{"compound": "cubic carbon (C)", "space_group": "Fd-3m", "system": "Ni_C, charge 0, spin 1, about C3v symmetry, nucleus: Ni with 4 C at 1.76 to 1.77 Å, part of the defect and with the most spin", "method": "HSE06", "remark": "transition-metal guests' couplings missed their lab check; the orbital term is left out, and may be large", "⁶¹Ni anisotropic hyperfine coupling (A_∥ − A_iso)/2 [MHz]": 41.5}